compound	space group	case	theory	remark	result	expt.
Mg2PN3	Cmc21	(010) surface, ending in N over Mg2P	r2SCAN	-	depth of empty surface states below the conduction band minimum 1.32 eV; tensile surface stress τ averaged over in-plane directions -1.0 N/m	-
(121) orthorhombic AlHf$_2$Si$_2$ surface	Immm, #71	top layer Hf, then Si	r2SCAN	-	Δz of surface Hf (positive away from the slab center) -0.30 angstrom	-
(01$\bar{1}$2) rhombohedral In$_4$Ba$_3$O$_9$ surface	R32, #155	top layer BaO, then O, from the bulk band edges	r2SCAN	-	E$_{vac}$ − E$_{VBM}$ 4.34 eV	-
orthorhombic C$_{19}$H$_{20}$O	Cmc2$_1$, #36	-	r2SCAN+rVV10	-	ΔH$_f$ -0.10 eV/atom	-
wurtzite aluminum nitride	P6$_3$mc, #186	Li dopant on an Al site adjacent to a Li dopant on an Al site	HSE06	Li_Al–Li_Al(-4) may not be converged; Li_Al–Li_Al can rearrange into a lower defect	E$_{bind}$ (> 0 is attractive) for Fermi energy at the conduction band edge -2.31 eV	-
rhombohedral Cu$_2$CaSr	R3m, #160	-	r2SCAN+rVV10	-	layer strain upon isolation from the bulk 0.4 %; basal spacing of the crystal 7.41 angstrom; shortest distance between atoms in adjacent layers 4.30 angstrom	-
zinc blende ZnTe	-	N dopant on a Te site adjacent to a N dopant on a Te site	HSE06	the host may rearrange around N_Te–N_Te(+2)	total spin moment for q = +2 0 μB	-
(011) β-iron(II) sulfate surface	-	top layer half a plane of FeO$_2$, then O	r2SCAN+U	-	Δz of surface Fe (positive away from the slab center) -0.93 angstrom; Δz of surface O (positive away from the slab center) 0.07 angstrom	-
CaAl4O7	C2/c	(100) surface, ending in O over Al	r2SCAN	-	Δz of surface O (positive away from the slab center) -0.20 angstrom	-
V3Co20B6	Fm-3m	(100) surface, ending in B over 2 V and, on the other side, ending in 4 Co over 4 Co and VCo4B4	r2SCAN	-	surface energy averaged over both terminations 2.90 J/m^2; mean surface stress (f$_{xx}$ + f$_{yy}$)/2 (tension positive) 1.2 N/m	-
wurtz-stannite copper zinc silicon sulfide	-	F dopant on a S site, 2a (0, 0.36, 0.87), allowed μ$_i$ giving the lowest defect ΔH$_f$	r2SCAN with HSE06 band edges	-	formation energy (charge +1, Fermi level at VBM) 0.54 eV; formation energy (charge 0, Fermi level at VBM) 3.17 eV; formation energy (charge -1, Fermi level at VBM) 4.18 eV	-
Zr2Si0.75Ir0.25	I4/mcm	random alloy	r2SCAN	-	average volume per atom 19.6 Å^3/atom	-
(100) monoclinic Ru$_2$Ca$_4$O$_9$ surface	P2$_1$/c, #14	top layer half a plane of Ca, then O and CaO	r2SCAN	-	depth of empty surface states below the conduction band minimum 0.24 eV; tensile surface stress τ averaged over in-plane directions 0.5 N/m	-
monoclinic AsSF	P2$_1$/m, #11	F interstitial	r2SCAN+rVV10 with HSE06 band edges	-	number of unpaired electrons in the +1 charge state 0.00; number of unpaired electrons in the 0 charge state 1; number of unpaired electrons in the -1 charge state 0.00	-
SnS	Cmcm	(010) surface, ending in Sn over S, from the bulk band edges	HSE06	-	E$_{vac}$ − E$_{CBM}$ 3.75 eV	SnS (Pnma): electron affinity 3.65 eV (single crystal, 300 K, XPS and IPES)
silicon dioxide	-	C diffusing interstitially, α-quartz, q = 0	HSE06	The r2SCAN search in 72 sites also met a path whose top is at only about 2.5 eV; The lowest form's or the saddle's largest moves, in the smaller cell and then in HSE06, add up to over 0.8 Å, so HSE06's value is less sure; In earlier runs, with structures that HSE06 relaxed itself, its barrier was 3.09 eV, so r2SCAN's may not suit this or the later methods; this method missed its lab check	migration energy for three-dimensional diffusion 3.45 eV	-